First-principles data

- DyMg4O(BO3)3 [Cm]: r2SCAN+rVV10 ρ<sub>calc</sub> 4.17 g/cm^3, energy above the convex hull of competing phases 47 meV/atom
- cubic Cd<sub>2</sub>TiO<sub>4</sub> [#227]: r²SCAN ρ<sub>calc</sub> 6.15 g/cm^3, energy above the convex hull of competing phases 49 meV/atom, crystal binding energy relative to isolated atoms 4.73 eV atom⁻¹
- cubic Sc<sub>2</sub>OsIr [#225]: r²SCAN ρ<sub>calc</sub> 11.92 g/cm^3, energy above the convex hull of competing phases 15 meV/atom, crystal binding energy relative to isolated atoms 6.60 eV atom⁻¹, density of states at the Fermi energy 0.47 per eV per atom
- monoclinic Hg<sub>3</sub>TeS<sub>2</sub> [#5]: r2SCAN+rVV10 shear modulus of elasticity 13 GPa, modulus of elasticity in tension 33 GPa
- D024 ZrPd3 [P63/mmc], no spin: r²SCAN ρ<sub>calc</sub> 10.65 g/cm^3, crystal binding energy relative to isolated atoms 5.34 eV atom⁻¹, density of states at the Fermi energy 0.193 per eV per atom
- orthorhombic Hf<sub>3</sub>CN<sub>2</sub> [#71]: RPBE energy of hydrogen adsorption with the revised Perdew–Burke–Ernzerhof (RPBE) functional -0.13 eV
- cubic K<sub>3</sub>BiTe<sub>3</sub> [#198], neutral point defect V<sub>Te</sub>: r2SCAN+rVV10 change in total supercell magnetisation on introducing a vacancy 0.00 μ_B
- hexagonal Ba<sub>2</sub>RhZn [#194], (0001) slab: r²SCAN E<sub>ad</sub> (intact N<sub>2</sub>, r2SCAN) -0.28 eV
- siliceous ferrierite (SiO2) [Immm]: r²SCAN clamped-ion permittivity ε<sub>∞</sub> computed with the r2SCAN functional 1.88 [measured: SiO2 (amorphous): electronic permittivity 2.25]
- cubic Co<sub>3</sub>Ir [#221], dilute Mg dopant: r²SCAN solution energy of Mg -0.10 eV, dissolution energy of magnesium at saturation 1.14 eV, Mg-induced volume change per dopant atom 4.0 Å^3
- Ba4Sn11IrO16 [P1], (001) surface: r²SCAN (remark: may be polar) specific surface energy 0.48 J m-2
- SrSn3Se4 [R3m]: HSE06 computed E<sub>gap</sub> 0.41 eV